Computed values

## IrNi₂Sn (P4/mmm)
PET-OMat-S (machine-learned potential) results
isotropic shear modulus μ (Hill approximation): 78.88 GPa
polycrystalline Young's modulus (Hill): 207.7 GPa
elastic modulus C11: 276.8 GPa
elastic modulus C12: 174.8 GPa
elastic modulus C13: 142.3 GPa
elastic modulus C33: 242.1 GPa

## BaEuIrZn₆ (P3m1)
PET-OMat-S (machine-learned potential) results
remark: doubtful: it relaxed to a cell whose proportions differ from the given one's by over 8%
isotropic shear modulus μ (Hill approximation): 13.30 GPa
polycrystalline Young's modulus (Hill): 36.15 GPa
elastic modulus C11: 59.46 GPa
elastic modulus C12: 20.97 GPa
elastic modulus C13: 42.12 GPa
elastic modulus C33: 78.76 GPa

## CoGeMnRh (F4̄3m)
MACE-MPA-0 (machine-learned potential) results
isotropic shear modulus μ (Hill approximation): 53.15 GPa
polycrystalline Young's modulus (Hill): 146.7 GPa
elastic modulus C11: 235.4 GPa
elastic modulus C12: 188.9 GPa
elastic modulus C44: 91.61 GPa
Poisson's ratio ν_H in the Hill approximation: 0.380

## NiSi₂Ti₂ (P4/mbm)
SevenNet-0 (machine-learned potential) results
isotropic shear modulus μ (Hill approximation): 71.80 GPa
polycrystalline Young's modulus (Hill): 190.4 GPa
elastic modulus C11: 269.9 GPa
elastic modulus C12: 146.9 GPa
elastic modulus C13: 143.5 GPa
elastic modulus C33: 240.1 GPa

## BaAg2ZnSn (Imm2)
PET-MAD-S 1.6 (machine-learned potential) results
isotropic shear modulus μ (Hill approximation): 16.74 GPa
polycrystalline Young's modulus (Hill): 44.80 GPa
Poisson's ratio ν_H in the Hill approximation: 0.338
longitudinal sound velocity v_l (polycrystalline): 3.098 km/s
polycrystalline transverse sound velocity: 1.532 km/s
elastic Debye temperature θ_D: 175.1 K

## MgHg4Se2Te3 (I-4m2)
r²SCAN results
isotropic shear modulus μ (Hill approximation): 13.01 GPa
polycrystalline Young's modulus (Hill): 35.44 GPa
elastic modulus C11: 66.66 GPa
elastic modulus C12: 25.40 GPa
elastic modulus C13: 37.51 GPa
elastic modulus C33: 51.38 GPa

## Hf₂InOs (P4/mmm)
SG4 results
isotropic shear modulus μ (Hill approximation): 58.12 GPa
polycrystalline Young's modulus (Hill): 152.8 GPa
elastic modulus C11: 279.3 GPa
elastic modulus C12: 82.55 GPa
elastic modulus C13: 100.1 GPa
elastic modulus C33: 153.0 GPa

## ReRu₃ (P6₃/mmc)
SevenNet-0 (machine-learned potential) results
isotropic shear modulus μ (Hill approximation): 43.33 GPa
polycrystalline Young's modulus (Hill): 124.5 GPa
elastic modulus C11: 386.3 GPa
elastic modulus C12: 291.6 GPa
elastic modulus C13: 291.1 GPa
elastic modulus C33: 416.2 GPa

## Al₂C₂CrTi₃ (P3m1)
SevenNet-0 (machine-learned potential) results
isotropic shear modulus μ (Hill approximation): 60.29 GPa
polycrystalline Young's modulus (Hill): 159.7 GPa
elastic modulus C11: 244.8 GPa
elastic modulus C12: 120.3 GPa
elastic modulus C13: 106.0 GPa
elastic modulus C33: 214.1 GPa

## CaO₅Sr₄ (I4/m)
rigid-ion Morse (force field) results
isotropic shear modulus μ (Hill approximation): 44.97 GPa
polycrystalline Young's modulus (Hill): 114.1 GPa
elastic modulus C11: 167.7 GPa
elastic modulus C12: 48.19 GPa
elastic modulus C13: 31.18 GPa
elastic modulus C33: 182.5 GPa

## Pd4Au5 (I4/mmm)
SevenNet-0 (machine-learned potential) results
isotropic shear modulus μ (Hill approximation): 26.60 GPa
polycrystalline Young's modulus (Hill): 75.15 GPa
elastic modulus C11: 177.5 GPa
elastic modulus C12: 115.6 GPa
elastic modulus C13: 134.4 GPa
elastic modulus C33: 167.4 GPa

## La4Pt2Pd2As3P (Cm), Cm order
SevenNet-l3i5 (machine-learned potential) results
isotropic shear modulus μ (Hill approximation): 31.62 GPa
polycrystalline Young's modulus (Hill): 85.39 GPa
max. Γ phonon freq. (computed cell): 266.6 1/cm
energy relative to the Imm2 ordering: -5.849 meV/atom
Poisson's ratio ν_H in the Hill approximation: 0.350
longitudinal sound velocity v_l (polycrystalline): 3.965 km/s

## EuPd₅ (P6/mmm)
PET-OMat-S (machine-learned potential) results
isotropic shear modulus μ (Hill approximation): 47.08 GPa
polycrystalline Young's modulus (Hill): 124.4 GPa
elastic modulus C11: 166.7 GPa
elastic modulus C12: 83.73 GPa
elastic modulus C13: 82.28 GPa
elastic modulus C33: 217.6 GPa

## Co₂Fe₃Ni₂Pt (Fmmm)
PET-OMat-S (machine-learned potential) results
isotropic shear modulus μ (Hill approximation): 83.21 GPa
polycrystalline Young's modulus (Hill): 217.0 GPa
Poisson's ratio ν_H in the Hill approximation: 0.304
longitudinal sound velocity v_l (polycrystalline): 5.320 km/s
polycrystalline transverse sound velocity: 2.822 km/s
elastic Debye temperature θ_D: 411.6 K

## lithium uranate (Cmmm)
MACE-MPA-0 (machine-learned potential) results
remark: doubtful: it relaxed to a cell whose proportions differ from the given one's by over 8%
isotropic shear modulus μ (Hill approximation): 17.82 GPa
polycrystalline Young's modulus (Hill): 47.28 GPa
Poisson's ratio ν_H in the Hill approximation: 0.326
longitudinal sound velocity v_l (polycrystalline): 3.515 km/s
polycrystalline transverse sound velocity: 1.785 km/s
elastic Debye temperature θ_D: 250.8 K

## CSi₃Sn₆ (I4̄m2)
PET-OMat-S (machine-learned potential) results
isotropic shear modulus μ (Hill approximation): 20.99 GPa
polycrystalline Young's modulus (Hill): 55.79 GPa
elastic modulus C11: 73.80 GPa
elastic modulus C12: 45.94 GPa
elastic modulus C13: 43.92 GPa
elastic modulus C33: 73.61 GPa

## Lu6Zn4CdSi (Cmmm)
PET-MAD-S 1.6 (machine-learned potential) results
isotropic shear modulus μ (Hill approximation): 31.77 GPa
polycrystalline Young's modulus (Hill): 82.23 GPa
Poisson's ratio ν_H in the Hill approximation: 0.294
longitudinal sound velocity v_l (polycrystalline): 3.392 km/s
polycrystalline transverse sound velocity: 1.832 km/s
elastic Debye temperature θ_D: 219.9 K

## Cu₈Ru (I4/mmm)
MACE-MPA-0 (machine-learned potential) results
isotropic shear modulus μ (Hill approximation): 52.37 GPa
polycrystalline Young's modulus (Hill): 140.2 GPa
elastic modulus C11: 233.8 GPa
elastic modulus C12: 77.52 GPa
elastic modulus C13: 129.0 GPa
elastic modulus C33: 166.6 GPa

## Ba₅OSSb₂ (P4/mmm)
MACE-MPA-0 (machine-learned potential) results
isotropic shear modulus μ (Hill approximation): 19.07 GPa
polycrystalline Young's modulus (Hill): 47.84 GPa
elastic modulus C11: 62.82 GPa
elastic modulus C12: 16.57 GPa
elastic modulus C13: 17.81 GPa
elastic modulus C33: 62.36 GPa

## In5AsAlP7 (R3m)
PET-MAD-S 1.6 (machine-learned potential) results
isotropic shear modulus μ (Hill approximation): 27.90 GPa
polycrystalline Young's modulus (Hill): 73.24 GPa
elastic modulus C11: 110.0 GPa
elastic modulus C12: 54.00 GPa
elastic modulus C13: 36.94 GPa
elastic modulus C33: 110.9 GPa

## Fe₆InSi (R3̄m)
PET-OMat-S (machine-learned potential) results
isotropic shear modulus μ (Hill approximation): 49.74 GPa
polycrystalline Young's modulus (Hill): 132.2 GPa
elastic modulus C11: 239.2 GPa
elastic modulus C12: 79.07 GPa
elastic modulus C13: 65.17 GPa
elastic modulus C33: 260.3 GPa

## Cs₂F₆InNa double perovskite
MACE-MPA-0 (machine-learned potential) results
isotropic shear modulus μ (Hill approximation): 17.60 GPa
polycrystalline Young's modulus (Hill): 44.55 GPa
elastic modulus C11: 50.37 GPa
elastic modulus C12: 22.39 GPa
elastic modulus C44: 20.52 GPa
Poisson's ratio ν_H in the Hill approximation: 0.266

## BaIn₄O₇ (Pmmn)
SevenNet-l3i5 (machine-learned potential) results
isotropic shear modulus μ (Hill approximation): 21.40 GPa
polycrystalline Young's modulus (Hill): 58.53 GPa
Poisson's ratio ν_H in the Hill approximation: 0.367
longitudinal sound velocity v_l (polycrystalline): 4.184 km/s
polycrystalline transverse sound velocity: 1.916 km/s
elastic Debye temperature θ_D: 250.9 K

## PbMgSn2SeS3 (Cm)
PET-OMat-S (machine-learned potential) results
isotropic shear modulus μ (Hill approximation): 21.92 GPa
polycrystalline Young's modulus (Hill): 54.61 GPa
Poisson's ratio ν_H in the Hill approximation: 0.246
longitudinal sound velocity v_l (polycrystalline): 3.492 km/s
polycrystalline transverse sound velocity: 2.027 km/s
elastic Debye temperature θ_D: 228.8 K